- Li₂CoTi₄O₄(PO₄)₄ (P1, No. 1): r²SCAN+U bulk elastic modulus 112 GPa
- Dy₂FeSbO₇ (Imma, No. 74): r²SCAN+U average volume per atom 12 Å³ per atom